First-principles data

uncovered Ru(0001) vs. NH₂/NH-terminated amorphous Si₃N₄ (4.3 and 4.3 per nm² respectively), initial uptake of bis(ethylcyclopentadienyl)ruthenium after the inhibitor 2,2,6,6-tetramethyl-3,5-heptanedione (enol) (100 Pa; a layer with a one-molecule gap in each cell wherever it stays), precursor at 10 Pa by transition-state theory on rev-vdW-DF2//r2SCAN+rVV10 (no better than guessing on published processes) (remark: this method missed its lab check on sticking probabilities; first steps on ideal surfaces, not a film's selectivity; one patch of a glass that a learned potential made; the slab has a lower form; this approach missed its lab check on selectivity; uptake on Ru(0001) is rough; uptake on Si3N4 is rough) -> log10 of the relative uptake rate on Ru(0001) versus Si₃N₄ at 150 °C 23.4, log10 of the relative uptake rate on Ru(0001) versus Si₃N₄ at 250 °C 19.0, log10 of the relative uptake rate on Ru(0001) versus Si₃N₄ at 350 °C 15.9